{"formula": "V10Ge7", "sg": "P-31m", "case": "In substituting for Ge (12-fold site), 1 in 14", "xc": "r2SCAN meta-GGA", "density of states within about 0.4 eV of the Fermi level [states/eV per atom]": 0.729}
{"formula": "CuHgInTe3", "sg": "Cm", "case": "(010) surface, 6.7 Å film", "xc": "HSE06 hybrid DFT", "electron affinity [eV]": 3.81}
{"formula": "orthorhombic AuRbCsP (010)", "sg": "Ama2", "case": "11.4 Å thin film", "xc": "DFT (PBEsol)", "surface energy [J/m2]": 0.46}
{"formula": "orthorhombic ordered AlP0.625Sb0.375", "sg": "Amm2", "case": "S_P defect (site 1 of 4), site fraction 1/20", "xc": "PET-MAD-S 1.6 (machine-learned potential)", "substitution energy [eV]": -0.34}
{"formula": "orthorhombic ordered K0.5Na0.5C (010)", "sg": "Pnma", "case": "10.9 Å thin film", "xc": "DFT-LDA", "remark": "doubtful: it includes the strain energy of another functional's geometry", "surface energy [J/m2]": 0.48}
{"formula": "monoclinic Pd3PtAs", "sg": "C2/m", "xc": "HSE06 hybrid DFT", "density of states within about 0.4 eV of the Fermi level [states/eV per atom]": 0.322}
{"formula": "Nb2Mo2S3Se5", "sg": "P3m1", "case": "Ta substituting for Nb (site 2 of 2), 1 in 6", "xc": "r2SCAN+rVV10", "density of states within about 0.4 eV of the Fermi level [states/eV per atom]": 0.404}
{"formula": "tetragonal Ga2GeSe", "sg": "I-42d", "xc": "SevenNet-0 (machine-learned potential)", "formation energy [eV/atom]": -0.30}
{"formula": "monoclinic CsHSe (110)", "sg": "P21/m", "case": "10.8 Å thin film", "xc": "r2SCAN meta-GGA", "surface energy [J/m2]": 0.09}
{"formula": "monoclinic VMg3O4", "sg": "P2/c", "case": "neutral Va_O defect (next to 4 Mg and 2 V), 32-atom supercell", "xc": "BEEF-vdW", "net spin moment of the cell [μB]": 0.000, "largest spin moment on one atom [μB]": 2.457}
{"formula": "monoclinic AuPd8Ca3", "sg": "Cm", "xc": "r2SCAN+SOC", "density of states within about 0.4 eV of the Fermi level [states/eV per atom]": 0.541}
{"formula": "rhombohedral Rh2V3Ta3", "sg": "R32", "xc": "optB88-vdW", "remark": "doubtful: it includes the strain energy of another functional's geometry", "formation energy [eV/atom]": -0.30}